Computed values

HSE06 on r2SCAN geometries predicts that the O atom (of those within 4 Å) whose 1s level changes most at an O vacancy holding one H (charge -1; with two electrons trapped on metals) in amorphous oxide with a metal composition of In:Ga:Zn = 1:1:2 (remark: such values missed their lab check; a learned potential made the glass; most sites may ionize in a larger cell; some sites include a lasting rearrangement of the glass; most sites are probably less stable than at charge +1) has a ¹⁷O quadrupole coupling constant magnitude C_Q averaged over the 3 sites where the ¹⁷O bonds to 1 In, 1 Ga and 2 Zn of 2.63 MHz, a mean magnitude of the ¹⁷O quadrupolar coupling constant C_Q over the 3 sites coordinated by 1 In and 3 Zn of 2.32 MHz and a ¹⁷O NQCC magnitude abs(C_Q), averaged over the 4 sites where it is bonded to 3 Zn of 4.81 MHz.
r2SCAN meta-GGA predicts that an O atom (bonded to 3 In; 2.68 Å from the defect) at an O vacancy holding one H (charge +1; as H on metal; the missing O was bonded to 4 In; nearest metals In at 1.9 Å, In at 2.4 Å, In at 2.4 Å, In at 2.8 Å and Zn at 3.5 Å) in amorphous In-Zn mixed oxide with a molar In-to-Zn ratio of 2:1 (remark: not checked against measurements; a learned potential made the glass; without the cell's charged background, about 0.2 eV higher per unit of positive charge; with the core hole its sign may differ) has an O 1s binding energy shift without final-state effects, relative to the O average in the defect-free film of 0.00 eV and an initial-state O 1s core-level binding energy shift relative to the same atom in the defect-free structure of 0.28 eV.